{"compound": "SnCoTi", "space_group": "Pnma, No. 62", "method": "PBEsol", "lowest ω_opt(Γ) (< 0 if imaginary) [cm-1]": 61.63}
{"compound": "CdLiRbS₂", "space_group": "C2/m, No. 12", "system": "(010) facet, 6.3 Å slab", "method": "HISS", "ionization potential (IP) [eV]": 5.2}